compound; case; method; remark; average bond length of 2-fold coordinated O at the positive polar surface [Å]; mean QTAIM charge of O with 2 nearest-neighbour cations at the polarisation's positive face [e]; average bond length of 3-fold coordinated O at the positive polar surface [Å]; mean QTAIM charge of O with 3 nearest-neighbour cations at the polarisation's positive face [e]
freestanding polar orthorhombic (Pmn2_1) HfO2 (101) slab with 2 cation layers; 3.4 × 5.1 × 3.8 Å cell setting, bare surfaces identified by the as-cleaved polarization direction; r²SCAN+rVV10; "not checked against measurements; the film left that phase as it relaxed, and what it became depends on the search"; 2.00; -1.27; 2.07; -1.31